DFT results

Q: What does r2SCAN meta-GGA give for RbAuS (Cmcm)?
A: The CBM effective mass is 0.55 m₀.